{"formula": "TiGe", "sg": "P4/mmm", "xc": "DFT (LDA)", "softest optical mode frequency at q = 0 (negative if unstable) [cm-1]": 154.8}
{"formula": "Mg4PdAg2", "sg": "R-3m", "xc": "DFT (r2SCAN)", "volume per atom [Å^3/atom]": 19}
{"formula": "KBaBiWO6", "sg": "F-43m", "xc": "hybrid DFT (HSE06)", "calculated lowest direct bandgap [eV]": 3.045}
{"formula": "PbCdSn2Se4", "sg": "C2/m", "xc": "DFT (r2SCAN)", "softest optical mode frequency at q = 0 (negative if unstable) [cm-1]": 23.10}
{"formula": "MgAgGaSe3", "sg": "Cm", "xc": "hybrid DFT (HSE06)", "volume per atom [Å^3/atom]": 26}
{"formula": "InAlPAs", "sg": "Pmm2", "xc": "DFT (LDA)", "enthalpy of formation [eV per atom]": -0.4}
{"formula": "Pt6Zn2N", "sg": "Fm-3m", "xc": "PET-OMat-S (machine-learned potential)", "remark": "without LO-TO splitting", "highest Γ-point phonon frequency [cm-1]": 473}
{"formula": "K2HfCl4Br2", "sg": "I4/m", "xc": "hybrid DFT (HSE06)", "remark": "doubtful", "effective mass of electrons [m0]": 2.01}
{"formula": "WMoRu", "sg": "P4/nmm", "case": "on the lattice of NbMoRu", "xc": "DFT (r2SCAN)", "c-axis resistivity scaling figure of merit (ρ_0λ) [10⁻¹⁶ Ω m²]": 34.60}
{"formula": "Zr2AuAg", "sg": "Cmmm", "case": "on the lattice of Zr2AuZn", "xc": "DFT-PBEsol", "calculated band gap [eV]": 0.0}
{"formula": "CdZn2SSe2", "sg": "Imm2", "xc": "PBE0", "calculated band gap [eV]": 2.7}
{"formula": "W4NbC5", "sg": "Amm2", "xc": "HSEsol", "electronic density of states near the Fermi level (within about 0.2 eV) [states/eV per atom]": 0.267}
{"formula": "ZnCrF6", "sg": "R-3", "xc": "DFT (r2SCAN)", "remark": "without LO-TO splitting", "highest Γ-point phonon frequency [cm-1]": 644}
{"formula": "SnHfO3", "sg": "R3m", "xc": "DFT (r2SCAN)", "enthalpy of formation [eV per atom]": -2.7}
{"formula": "Cd3ZnSe3Te", "sg": "Pm", "xc": "Stillinger-Weber (force field)", "softest optical mode frequency at q = 0 (negative if unstable) [cm-1]": 70.01}
{"formula": "TiV2C2", "sg": "R-3m", "xc": "DFT (r2SCAN)", "ρ [g/cm^3]": 5.462, "nearest-neighbor distance averaged over all atoms [Å]": 2.036, "lattice parameter a [Å]": 2.957, "lattice parameter c [Å]": 20.93, "mean Ti-site bond distance (CN = 6) [Å]": 2.160}